Simulation summary

Compound; Symmetry; System; Method; Remark; Result
monoclinic PdPtCu2O4; P2/m, monoclinic; uniaxial strain ∥ [001]: -3%, transverse dimensions constant; DFT-PBEsol; -; "optical reflectance for 589 nm light 67.89 %; optical constant n at 589 nm 1.210; optical constant k at λ = 589 nm 3.192; optical constant n at 193 nm 1.169; optical constant k at λ = 193 nm 1.204"
LaRu2FeO6; R3; -; HSE12; doubtful; highest spin moment of any atom 4.176 μ_B
tetragonal CrRh5; P4/mmm, tetragonal; [100] axis strained uniaxially by +1.2%; PET-OMat-S (machine-learned potential); -; mean atomic volume 14 A^3/atom
tetragonal CuAuAl2Te4; I-4, tetragonal; pressurized to 2 GPa; evGW0@r2SCAN; -; calculated band gap 1.9 eV
triclinic C6H4S4; P-1, triclinic; pressurized to 4.5 GPa; HSE06+D3; -; "distance from S to its farthest first-shell neighbor 1.736 angstrom; relative volume change -21.11 %"
Pb2SeTe; Imma; -; MACE-MPA-0 (machine-learned potential); -; mean atomic volume 33 A^3/atom
low-temperature monoclinic BaBiO3; P21/c, monoclinic; (001) in-plane biaxial strain of +3%; DFT-r2SCAN; -; "distance from Bi to its farthest first-shell neighbor 2.377 angstrom; out-of-plane strain normal to (001) -1.880 %"
CTe2; Pbcn; -; r2SCAN+D3(BJ); -; mean atomic volume 35 A^3/atom